| compound | space group | system | measured | theory | remark | result |
|---|---|---|---|---|---|---|
| Zr$_{3}$IrPdIn$_{3}$ | P$\bar{6}$ | - | - | r2SCAN | - | volumetric mass density 9.307 g/cc; average distance from each atom to its closest neighbor 2.817 Å; length of lattice vector a 7.463 Å; unit cell dimension c 3.391 Å; mean Zr-site bond distance (CN = 12) 3.085 Å |
| YZnIn | P6$_{3}$/mmc | - | - | r2SCAN | - | volumetric mass density 6.587 g/cc; average distance from each atom to its closest neighbor 2.856 Å; length of lattice vector a 4.616 Å; unit cell dimension c 7.354 Å; min. NN distance for In 2.665 Å |
| MgCd$_{3}$S$_{4}$ | P$\bar{4}$m2 | - | - | HSE06 | - | volumetric mass density 4.095 g/cc; average distance from each atom to its closest neighbor 2.515 Å; length of lattice vector a 4.132 Å; unit cell dimension c 11.63 Å; mean S-site bond distance (CN = 4) 2.527 Å |
| Y3Se2S2 | C2/m | - | - | r2SCAN | - | volumetric mass density 4.330 g/cc; average distance from each atom to its closest neighbor 2.755 Å; length of lattice vector a 14.86 Å; b 4.037 Å; unit cell dimension c 6.997 Å; interaxial angle β in the conventional cell 116.7 degrees |
| MnRu$_{3}$Ga$_{4}$ | P4/mmm | - | - | PBEsol | - | volumetric mass density 9.975 g/cc; average distance from each atom to its closest neighbor 2.562 Å; length of lattice vector a 2.994 Å; unit cell dimension c 11.83 Å; mean Ru-site bond distance (CN = 8) 2.580 Å |
| Pb$_{7}$SnSe$_{8}$ | Fm$\bar{3}$m | +0.5% (001) biaxial strain | - | HSE06 | - | volumetric mass density 7.781 g/cc; average distance from each atom to its closest neighbor 3.066 Å; shortest bond length from Se to its first coordination sphere 3.042 Å; longest center-to-vertex distance in the Se coordination polyhedron 3.122 Å; lattice strain perpendicular to the (001) planes -0.098 % |
| Cd2Pb3S3Se2 | R-3m | - | - | r2SCAN | - | volumetric mass density 7.289 g/cc; average distance from each atom to its closest neighbor 2.875 Å; length of lattice vector a 4.138 Å; unit cell dimension c 50.72 Å; mean Cd-site bond distance (CN = 6) 2.824 Å |
| Ti$_{6}$AlGa$_{2}$N$_{3}$ | C2/m | - | - | r2SCAN | - | volumetric mass density 5.274 g/cc; average distance from each atom to its closest neighbor 2.257 Å; length of lattice vector a 5.166 Å; b 8.948 Å; unit cell dimension c 6.967 Å; interaxial angle β in the conventional cell 104.3 degrees |
| RbSeO2F | P21/m | - | - | HSE06 | - | volumetric mass density 3.352 g/cc; average distance from each atom to its closest neighbor 1.951 Å; length of lattice vector a 4.659 Å; b 6.330 Å; unit cell dimension c 7.599 Å; interaxial angle β in the conventional cell 107.7 degrees |
| Cu$_{2}$ZnSnS$_{2}$Se$_{2}$ | P1 | ordering with P1 symmetry, 50% of pairs unlike | - | r2SCAN | - | volumetric mass density 5.167 g/cc; average distance from each atom to its closest neighbor 2.343 Å; length of lattice vector a 6.798 Å; b 6.812 Å; unit cell dimension c 7.852 Å |
| Sn$_{2}$AsP | Amm2 | - | - | r2SCAN | - | volumetric mass density 5.985 g/cc; average distance from each atom to its closest neighbor 2.659 Å; length of lattice vector a 16.40 Å; b 5.557 Å; unit cell dimension c 6.272 Å; mean Sn-site bond distance (CN = 5) 2.770 Å |
| fluorite CaF$_{2}$ | - | +1.5% (110) biaxial strain | unstrained CaF2 (Fm-3m): density = 3.18 g/cm³ (natural) | HSE06 | - | volumetric mass density 3.118 g/cc; average distance from each atom to its closest neighbor 2.365 Å; shortest bond length from Ca to its first coordination sphere 2.365 Å; longest center-to-vertex distance in the Ca coordination polyhedron 2.399 Å; lattice strain perpendicular to the (110) planes -1.221 % |
| ZnInGaSnN$_{4}$ | Aem2 | ordering with Cm symmetry, 100% of pairs unlike | - | r2SCAN | - | volumetric mass density 6.548 g/cc; average distance from each atom to its closest neighbor 2.015 Å; length of lattice vector a 6.745 Å; b 6.703 Å; unit cell dimension c 9.528 Å |
| Zn3In3Si2TaO14 | P321 | - | - | HSE06 | - | volumetric mass density 5.880 g/cc; average distance from each atom to its closest neighbor 1.840 Å; length of lattice vector a 7.978 Å; unit cell dimension c 5.132 Å; mean In-site bond distance (CN = 4) 2.090 Å |
| TaNb | P4/mmm | - | - | r2SCAN | - | volumetric mass density 12.61 g/cc; average distance from each atom to its closest neighbor 2.861 Å |
| SnCdTe$_{2}$ | P$\bar{4}$m2 | - | - | PBEsol | - | volumetric mass density 5.209 g/cc; average distance from each atom to its closest neighbor 2.911 Å; length of lattice vector a 4.621 Å; unit cell dimension c 14.52 Å; mean Sn-site bond distance (CN = 4) 3.062 Å |
| Ni$_{2}$AgSn$_{2}$ | P3m1 | - | - | r2SCAN | - | volumetric mass density 9.062 g/cc; average distance from each atom to its closest neighbor 2.592 Å; length of lattice vector a 4.274 Å; unit cell dimension c 5.359 Å; mean Ag-site bond distance (CN = 11) 2.851 Å |
| Cu$_{3}$AgPb$_{2}$S$_{4}$Se$_{2}$ | P1 | - | - | r2SCAN | - | volumetric mass density 5.959 g/cc; average distance from each atom to its closest neighbor 2.368 Å; length of lattice vector a 6.482 Å; b 7.017 Å; unit cell dimension c 7.031 Å; mean Pb-site bond distance (CN = 4) 2.787 Å |
| Zr$_{5}$NbSi$_{4}$ | P4/m | - | - | r2SCAN | - | volumetric mass density 6.023 g/cc; average distance from each atom to its closest neighbor 2.619 Å; length of lattice vector a 6.988 Å; unit cell dimension c 3.734 Å; mean Nb-site bond distance (CN = 4) 2.759 Å |
| SnZnGe$_{2}$O$_{6}$ | R3 | ordering with R3 symmetry, 42% of pairs unlike | - | r2SCAN | - | volumetric mass density 4.914 g/cc; average distance from each atom to its closest neighbor 1.923 Å |
| BaVSbO$_{6}$ | P312 | - | - | r2SCAN | - | volumetric mass density 5.040 g/cc; average distance from each atom to its closest neighbor 1.990 Å; length of lattice vector a 5.201 Å; unit cell dimension c 5.710 Å; mean V-site bond distance (CN = 6) 1.887 Å |
| Ga$_{4}$PAsBiSb | Pm | - | - | r2SCAN | - | volumetric mass density 5.783 g/cc; average distance from each atom to its closest neighbor 2.496 Å; length of lattice vector a 7.237 Å; b 4.163 Å; unit cell dimension c 7.244 Å; interaxial angle β in the conventional cell 109.7 degrees |
| FeCoPtMn$_{5}$ | Pmm2 | - | - | PBEsol | doubtful | volumetric mass density 10.75 g/cc; average distance from each atom to its closest neighbor 2.461 Å; length of lattice vector a 3.565 Å; b 3.571 Å; unit cell dimension c 7.091 Å; mean Mn-site bond distance (CN = 12) 2.518 Å |
| VRu$_{7}$ | P$\bar{6}$m2 | - | - | r2SCAN | - | volumetric mass density 11.71 g/cc; average distance from each atom to its closest neighbor 2.634 Å; length of lattice vector a 5.392 Å; unit cell dimension c 4.272 Å; mean Ru-site bond distance (CN = 12) 2.670 Å |
| Ta$_{3}$Ag$_{2}$ | I4/mmm | - | - | r2SCAN | - | volumetric mass density 14.36 g/cc; average distance from each atom to its closest neighbor 2.811 Å; length of lattice vector a 3.358 Å; unit cell dimension c 15.56 Å; mean Ag-site bond distance (CN = 14) 3.028 Å |
| Ca$_{6}$CrSO$_{7}$ | F$\bar{4}$3m | - | - | r2SCAN | - | volumetric mass density 3.192 g/cc; average distance from each atom to its closest neighbor 2.183 Å; length of lattice vector a 9.685 Å; mean Cr-site bond distance (CN = 6) 2.009 Å |
| Mn6C2O | P-421m | - | - | r2SCAN | - | volumetric mass density 6.072 g/cc; average distance from each atom to its closest neighbor 1.980 Å; length of lattice vector a 4.757 Å; unit cell dimension c 8.933 Å |
| ZrTa$_{2}$SnSe$_{8}$ | P2/m | - | - | r2SCAN+rVV10 | - | volumetric mass density 6.720 g/cc; average distance from each atom to its closest neighbor 2.606 Å; length of lattice vector a 8.938 Å; b 3.661 Å; unit cell dimension c 9.114 Å; interaxial angle β in the conventional cell 94.20 degrees |
| Zr$_{2}$MoSi$_{2}$ | C2/m | - | - | r2SCAN | - | volumetric mass density 6.342 g/cc; average distance from each atom to its closest neighbor 2.547 Å; length of lattice vector a 11.01 Å; b 3.660 Å; unit cell dimension c 9.927 Å; interaxial angle β in the conventional cell 118.8 degrees |
| C$_{2}$H$_{9}$N$_{5}$S$_{7}$ | P$\bar{1}$ | - | - | r2SCAN+D3(BJ) | - | volumetric mass density 1.783 g/cc; average distance from each atom to its closest neighbor 1.297 Å; b 11.44 Å; unit cell dimension c 14.08 Å; average S-site bond length (first coordination sphere) 1.696 Å |
| Co$_{4}$Fe$_{3}$Pd | P$\bar{6}$m2 | - | - | PBEsol | - | volumetric mass density 9.347 g/cc; average distance from each atom to its closest neighbor 2.481 Å; length of lattice vector a 5.057 Å; unit cell dimension c 4.088 Å; mean Fe-site bond distance (CN = 12) 2.515 Å |
| SrLaAgZn | Cm | - | - | r2SCAN | - | volumetric mass density 5.620 g/cc; average distance from each atom to its closest neighbor 3.036 Å; length of lattice vector a 12.21 Å; b 9.762 Å; unit cell dimension c 8.585 Å; interaxial angle β in the conventional cell 112.6 degrees |